DFT results

At the HSE06 hybrid DFT level, Rb₂SCl₄ (No. 139) shows a calculated smallest direct band-gap energy E_g,dir of 3.55 eV and a calculated SOC-corrected band gap of 3.49 eV.

According to r2SCAN meta-GGA, FeAgZn (No. 129) has a ρλ product along the least favorable axis of 35.9 ×10⁻¹⁶ Ω m².

At the HSE06 hybrid DFT level, C₉H₁₀BF₃N₃P (No. 4) shows a calculated smallest direct band-gap energy E_g,dir of 4.19 eV and a calculated SOC-corrected band gap of 4.14 eV.

At the r2SCAN+rVV10 level, CsCeTe₄ (No. 125) shows a valence-band effective DOS at room temperature of 9.6e+19 per cm³, an energy offset ΔE to the next same-spin valence band of 0.00 eV and a splitting between the highest spin-up and highest spin-down valence states of 0.03 eV.

At the HSE06 hybrid DFT level, Cs₃RuF₆ (No. 12) shows a largest sphere-integrated Ru moment magnitude of 0.67 Bohr magnetons.

At the r2SCAN meta-GGA level, La₂FeAl (No. 8) shows an elastic constant C11 of 94.5 GPa, an elastic constant C12 of 27.5 GPa, an elastic constant C13 of 17.3 GPa, an elastic constant C22 of 48.8 GPa, an elastic constant C23 of 12.8 GPa and an elastic constant C33 of 32.0 GPa.

At the r2SCAN+U level, BaMn(SeO4)2 (R-3) shows a ⟨μ_spin(Mn)⟩ including induced moments of 5 Bohr magnetons.

According to r2SCAN meta-GGA, Mg8In3Sn2 (Cmmm) has an E_f of -0.13 eV atom⁻¹.

At the r2SCAN+rVV10 level, PdSnS₄ (No. 10) shows an elastic constant C11 of 158 GPa, an elastic constant C12 of 41.3 GPa, an elastic constant C13 of 19.8 GPa, an elastic constant C22 of 155 GPa, an elastic constant C23 of 20.7 GPa and an elastic constant C33 of 28.3 GPa.

According to r2SCAN+rVV10, SrTeSe2 (Pmn21) has a slope of E_g versus pressure of -81.8 meV/GPa, a calculated volume deformation potential of the band gap a_V of 2.26 eV, a calculated logarithmic volume derivative of the minimum direct bandgap of 0.91 eV and a hydrostatic bulk modulus of 27.6 GPa.

According to r2SCAN meta-GGA, Sc₂Ge₅ (No. 59) has an interband ε_2 at 0.5 eV of 85, an interband ε_2 at 0.75 eV of 61, an interband ε_2 at 1 eV of 45, an interband ε_2 at 1.25 eV of 34, an interband ε_2 at 1.5 eV of 32 and an interband ε_2 at 2 eV of 22.

According to r2SCAN+rVV10, Ge(N₂H₆)F₆·H₂O (No. 62) has an electron mass parallel to the b-axis of 0.68 m₀, an a-axis electron effective mass of 0.70 m₀ and an electron mass parallel to the c-axis of 1.0 m₀.

According to r2SCAN meta-GGA, TiCu2 (Cmcm) has a normalized volume derivative of the magnetic moment, (V/M)(dM/dV) of 1.10 and a hydrostatic bulk modulus of 150 GPa.

At the r2SCAN+rVV10 level, telluronevskite (Bi₃TeSe₂) shows an average volume per atom of 31.6 Å^3/atom.

According to r2SCAN meta-GGA, Y2NiRh2 (Immm) has a ⟨ε_2^inter⟩ (800–2500 nm) of 35.

According to r2SCAN meta-GGA, Y₆SbO₁₂ (No. 148) has an average volume per atom of 13.6 Å^3/atom.